Computed values

crystal  space group  system  functional  result
Hf3Rh4Pt  P4/mmm  -  MACE-MPA-0 (machine-learned potential)  volume 17 Å³ per atom
dicadmium stannate  Pbam, orthorhombic  point defect Ge_Sn, 1 out of 4  HSE06  substitution energy 0.2 eV